DFT-r2SCAN gives an isolated 0.76 nm thick (100) slab of elemental rhodium (Fm-3m) (slab of 4 atomic layers, ordered H adlayer (6.9 atoms/nm²) on the top surface) (remark: not checked against measurements; magnetic here, unlike the bulk, perhaps spuriously) an adsorption energy per H atom relative to ½ H2 (negative = bound, no ZPE) of -0.60 eV.